{"compound": "BN", "space_group": "#216", "system": "phosphorus at the boron position, q = +2, no scattering by free electrons or holes", "method": "r2SCAN + T-matrix and Boltzmann transport", "remark": "this method missed its lab check on dopants that give free carriers; the defect's scattering is probably a little low", "300 K lattice thermal conductivity at a defect density of 1E17 cm-3 [W/(m·K)]": 814, "phonon thermal conductivity at room temperature and a defect density of 1 × 10¹⁸ cm⁻³ [W/(m·K)]": 805, "lattice heat conductivity for 1 × 10¹⁹ defects per cubic centimeter at room temperature [W/(m·K)]": 739, "κph (T = 300 K, N_def = 1 × 10²⁰ cm⁻³) [W/(m·K)]": 494, "κph (T = 300 K, n_def = 1 × 10²¹ cm⁻³) [W/(m·K)]": 225}
{"compound": "3C-SiC", "space_group": "#216", "system": "chromium at the carbon position, 1 × 10²⁰ defects per cm³ in the +1 charge state, 3 unpaired spins each, chromium displaced to an interstitial-like position next to its vacated site, excluding scattering by free carriers", "method": "PBEsol (partly with r2SCAN force constants) + T-matrix and Boltzmann transport", "remark": "the same calculation in r2SCAN missed its lab check on dopants that give free carriers; the defect's scattering is probably a little low; leaves out scattering by the defect's spin or reorientation; may not be converged in the phonon mesh", "LTC at room temperature with a 20 nm boundary MFP [W/(m·K)]": 25.2, "LTC at room temperature with a 100 nm boundary MFP [W/(m·K)]": 47.8, "LTC at room temperature with a 1000 nm boundary MFP [W/(m·K)]": 71.8}
{"compound": "zinc-blende AlAs", "space_group": "F-43m", "system": "Se on As's site, charge +1, no free-carrier scattering", "method": "HSE06 (partly with r2SCAN force constants) + T-matrix and Boltzmann transport", "remark": "the same calculation in r2SCAN missed its lab check on dopants that give free carriers; the defect's scattering is probably a little low; the change in the bonds probably reaches beyond the atoms calculated", "300 K lattice thermal conductivity at a defect density of 1E17 cm-3 [W/(m·K)]": 100, "phonon thermal conductivity at room temperature and a defect density of 1 × 10¹⁸ cm⁻³ [W/(m·K)]": 99.9, "lattice heat conductivity for 1 × 10¹⁹ defects per cubic centimeter at room temperature [W/(m·K)]": 98.5, "κph (T = 300 K, N_def = 1 × 10²⁰ cm⁻³) [W/(m·K)]": 87.8, "κph (T = 300 K, n_def = 1 × 10²¹ cm⁻³) [W/(m·K)]": 53.1}
{"compound": "zinc-blende InP", "space_group": "F-43m", "system": "interstitial Cu, charge +1, no free-carrier scattering", "method": "PBEsol (partly with r2SCAN force constants) + T-matrix and Boltzmann transport", "remark": "the same calculation in r2SCAN missed its lab check on dopants that give free carriers; the defect's scattering is probably a little low; rough, as an atom is too loosely held to be harmonic", "300 K lattice thermal conductivity at a defect density of 1E17 cm-3 [W/(m·K)]": 51.0, "phonon thermal conductivity at room temperature and a defect density of 1 × 10¹⁸ cm⁻³ [W/(m·K)]": 49.6, "lattice heat conductivity for 1 × 10¹⁹ defects per cubic centimeter at room temperature [W/(m·K)]": 40.7, "κph (T = 300 K, N_def = 1 × 10²⁰ cm⁻³) [W/(m·K)]": 21.2, "κph (T = 300 K, n_def = 1 × 10²¹ cm⁻³) [W/(m·K)]": 9.21}
{"compound": "diamond cubic Si", "system": "platinum substitutional, defect charge +1, spin moment 1 μB, 1×10²⁰ defects per cm³, phonon-electron scattering not included", "method": "PBEsol (partly with r2SCAN force constants) + T-matrix and Boltzmann transport", "remark": "the same calculation in r2SCAN missed its lab check on dopants that give free carriers; leaves out scattering by the defect's spin or reorientation; rough, as its electronic state depends on the k-points", "LTC at room temperature with a 20 nm boundary MFP [W/(m·K)]": 10.4, "LTC at room temperature with a 100 nm boundary MFP [W/(m·K)]": 17.2, "LTC at room temperature with a 1000 nm boundary MFP [W/(m·K)]": 22.6}
{"compound": "wurtzite AlN", "system": "vanadium at the aluminum position, +2 charge state, 1 × 10²⁰ defects per cm³, excluding scattering by free carriers, isotropic average", "method": "r2SCAN + T-matrix and Boltzmann transport", "remark": "this method missed its lab check on dopants that give free carriers; the defect's scattering is probably a little low", "κL (300 K, defect IFC perturbation only) [W/(m·K)]": 257}
{"compound": "beta-Si3N4", "system": "niobium at the silicon position, charge state +1, free-carrier scattering neglected, defect concentration 1 × 10²⁰ cm⁻³", "method": "r2SCAN + T-matrix and Boltzmann transport", "remark": "this method missed its lab check on dopants that give free carriers; the defect's scattering is probably a little low; may not be converged in the phonon mesh; this method makes the pure crystal's conductivity far too high", "κ_lat perpendicular to c at room temperature [W/(m·K)]": 59.5, "lattice thermal conductivity along the c axis at room temperature [W/(m·K)]": 111}
{"compound": "α-Al2O3", "system": "calcium at the aluminum position, -1 charge state, 1 × 10²⁰ defects per cm³, excluding scattering by free carriers, isotropic average", "method": "PBEsol (partly with r2SCAN force constants) + T-matrix and Boltzmann transport", "remark": "the same calculation in r2SCAN missed its lab check on dopants that give free carriers; the defect's scattering is probably a little low", "LTC at room temperature with a 20 nm boundary MFP [W/(m·K)]": 10.8, "LTC at room temperature with a 100 nm boundary MFP [W/(m·K)]": 17.0, "LTC at room temperature with a 1000 nm boundary MFP [W/(m·K)]": 24.8}
{"compound": "zinc-blende GaAs", "space_group": "F-43m", "system": "interstitial F, charge -1, no free-carrier scattering, 1e20 defects/cm³", "method": "HSE06 (partly with r2SCAN force constants) + T-matrix and Boltzmann transport", "remark": "the same calculation in r2SCAN missed its lab check on dopants that give free carriers; the defect's scattering is probably a little low", "LTC at room temperature with a 20 nm boundary MFP [W/(m·K)]": 5.75, "LTC at room temperature with a 100 nm boundary MFP [W/(m·K)]": 11.4, "LTC at room temperature with a 1000 nm boundary MFP [W/(m·K)]": 18.8}
{"compound": "c-BAs", "system": "selenium at the arsenic position, charge state +1, free-carrier scattering neglected, defect concentration 1 × 10²⁰ cm⁻³", "method": "PBEsol (partly with r2SCAN force constants) + T-matrix and Boltzmann transport", "remark": "the same calculation in r2SCAN missed its lab check on dopants that give free carriers", "lattice thermal conductivity κL at room temperature in the mass-only approximation for defect scattering [W/(m·K)]": 1120, "κL (300 K, defect IFC perturbation only) [W/(m·K)]": 893}
{"compound": "GaInZnO4", "space_group": "#160", "system": "tantalum at the indium position, ordered cell, q = +2, no phonon-electron scattering, isotropic average", "method": "PBEsol (partly with r2SCAN force constants) + T-matrix and Boltzmann transport", "remark": "the same calculation in r2SCAN missed its lab check on dopants that give free carriers; the defect's scattering is probably a little low; the real, disordered material conducts heat much less well", "300 K lattice thermal conductivity at a defect density of 1E17 cm-3 [W/(m·K)]": 23.2, "phonon thermal conductivity at room temperature and a defect density of 1 × 10¹⁸ cm⁻³ [W/(m·K)]": 23.1, "lattice heat conductivity for 1 × 10¹⁹ defects per cubic centimeter at room temperature [W/(m·K)]": 22.5, "κph (T = 300 K, N_def = 1 × 10²⁰ cm⁻³) [W/(m·K)]": 18.9, "κph (T = 300 K, n_def = 1 × 10²¹ cm⁻³) [W/(m·K)]": 11.3}
{"compound": "monoclinic HfO2", "space_group": "#14", "system": "interstitial hydrogen, +1 charge state, 1 × 10²⁰ defects per cm³, excluding scattering by free carriers, isotropic average", "method": "r2SCAN + T-matrix and Boltzmann transport", "remark": "this method missed its lab check on dopants that give free carriers; the defect's scattering is probably a little low; the host's anharmonic force constants fit less well than usual", "κL (300 K, massless defect, IFC perturbation only) [W/(m·K)]": 12.5}
{"compound": "zinc-blende GeSi", "space_group": "F-43m", "system": "Sn on Ge's site, ordered model, neutral, 1e20 defects/cm³", "method": "HSE06 (partly with r2SCAN force constants) + T-matrix and Boltzmann transport", "remark": "the same calculation in r2SCAN missed its lab check; the real, disordered material conducts heat much less well", "LTC at room temperature with a 20 nm boundary MFP [W/(m·K)]": 8.99, "LTC at room temperature with a 100 nm boundary MFP [W/(m·K)]": 20.3, "LTC at room temperature with a 1000 nm boundary MFP [W/(m·K)]": 40.8}
{"compound": "diamond (C)", "system": "zinc substitutional, charge state -2, free-carrier scattering neglected, defect concentration 1 × 10²⁰ cm⁻³", "method": "PBEsol (partly with r2SCAN force constants) + T-matrix and Boltzmann transport", "remark": "the same calculation in r2SCAN missed its lab check on dopants that give free carriers; from a small supercell, whose images affect the defect strongly", "LTC at room temperature with a 20 nm boundary MFP [W/(m·K)]": 63.3, "LTC at room temperature with a 100 nm boundary MFP [W/(m·K)]": 167, "LTC at room temperature with a 1000 nm boundary MFP [W/(m·K)]": 310}
{"compound": "monoclinic Ga2O3", "system": "iron at the gallium position, octahedral Ga site, charge +2, 3 unpaired electrons, no free-carrier scattering, 1e20 defects/cm³, averaged over directions", "method": "r2SCAN + T-matrix and Boltzmann transport", "remark": "this method missed its lab check on dopants that give free carriers; the defect's scattering is probably a little low; leaves out scattering by the defect's spin or reorientation; the change in the bonds probably reaches beyond the atoms calculated", "LTC at room temperature with a 20 nm boundary MFP [W/(m·K)]": 5.50, "LTC at room temperature with a 100 nm boundary MFP [W/(m·K)]": 8.82, "LTC at room temperature with a 1000 nm boundary MFP [W/(m·K)]": 13.4}
{"compound": "diamond-cubic Ge", "space_group": "Fd-3m", "system": "Y on Ge's site, charge +1, Y relaxed off the site, no free-carrier scattering, 1e20 defects/cm³", "method": "HSE06 (partly with r2SCAN force constants) + T-matrix and Boltzmann transport", "remark": "the same calculation in r2SCAN missed its lab check on dopants that give free carriers; from a small supercell, whose images affect the defect strongly; rough, as an atom is too loosely held to be harmonic", "lattice thermal conductivity κL at room temperature in the mass-only approximation for defect scattering [W/(m·K)]": 65.2, "κL (300 K, defect IFC perturbation only) [W/(m·K)]": 23.9}